Computed values

- clean W(110), SiH2I2 adsorbed on a full inhibitor layer of butanethiol (bound by BuSH → C4H9S* + ½ H2; 6.1 per nm²), cell footprint 1.48 nm², gas pressure set to 10 Pa: transition-state theory on r2SCAN+rVV10 (remark: not checked against measurements; with estimated vibrations) log10 of the equilibrium fractional coverage by the intact molecule at 400 °C, ignoring reactions -11.6
- amorphous SiO2 with 4.1×10¹⁴ OH/cm², reaction [C7H5O2]* + Ru(EtCp)2 → EtCp* + [C7H5O2]Ru(EtCp) (Ru(EtCp)2 = bis(ethylcyclopentadienyl)ruthenium) at a full inhibitor layer of benzoic acid (bound by PhCOOH + OH* → C7H5O2* + H2O; 3.4 per nm²), less one molecule per cell,, 1.45 nm² periodic slab model: rev-vdW-DF2//r2SCAN+rVV10 (remark: not checked against measurements; one patch of a glass that a learned potential made; the slab has a lower form) reaction energy between isolated reactants and isolated products 2.83 eV
- amorphous HfO2 with 6.7×10¹⁴ OH/cm², reaction Hf(NMe2)4 → HfC8H24N4(H)* (in which the surface's O-H bond parts, with what it took from the surface in brackets; Hf(NMe2)4 = tetrakis(dimethylamido)hafnium) at a full inhibitor layer of 1-octanethiol (bound by OctSH + OH* → C8H17S* + H2O; 4.2 per nm²), less one molecule per cell,, cell footprint 1.19 nm², gas pressure set to 10 Pa: transition-state theory on ωB97M-V//r2SCAN+rVV10 (remark: not checked against measurements; from a constrained structure, not a true saddle; one patch of a glass that a learned potential made; the top may be a constrained point on the way into the layer; with estimated vibrations) Arrhenius activation energy referenced to the adsorbed state at 250 °C 0.33 eV, log10(k/s⁻¹) from the adsorbed state at 250 °C 6.8, log10 of the rate constant of the reverse reaction in s⁻¹ at 250 °C 2.3, log10 of the site-normalised forward rate (s⁻¹) at 250 °C, reverse step neglected -1.5
- clean Ru(0001), reaction [C6H17N2Si]* + HfCp2Me2 → Me* + [C6H17N2Si]Hf(C5H5)2Me* (HfCp2Me2 = bis(cyclopentadienyl)dimethylhafnium) at a full inhibitor layer of bis(dimethylamino)dimethylsilane (bound by SiMe2(NMe2)2 → SiC6H17N2* + ½ H2; 1.9 per nm²), cell footprint 1.57 nm², gas pressure set to 10 Pa: transition-state theory on optB88-vdW//r2SCAN+rVV10 (remark: not checked against measurements; an unconfirmed saddle; with estimated vibrations) log10 of the net rate per site in s⁻¹ at 150 °C, for this reaction in the absence of competing ones -19.4, log10 of the net rate per site in s⁻¹ at 250 °C, for this reaction in the absence of competing ones -16.4, log10 of the net rate per site in s⁻¹ at 350 °C, for this reaction in the absence of competing ones -15.4
- bare TiN(100) surface, RuO4 adsorbed on a full inhibitor layer of butanoic acid (bound by nPrCOOH → C4H7O2* + ½ H2; 5.6 per nm²), less one molecule per cell,, 1.78 nm² periodic slab model: optB88-vdW//r2SCAN+rVV10 (remark: not checked against measurements) molecular ΔE_ads (negative for binding) -4.59 eV
- clean Cu(111), bis(ethylcyclopentadienyl)ruthenium adsorbed on a full inhibitor layer of 1,2,4-triazole (bound by triazole → C2H2N3* + ½ H2; 5.4 per nm²), less one molecule per cell,, cell footprint 1.48 nm², gas pressure set to 10 Pa: transition-state theory on r2SCAN+rVV10 (remark: not checked against measurements; with estimated vibrations) log10 of the equilibrium fractional coverage by the intact molecule at 250 °C, ignoring reactions -7.9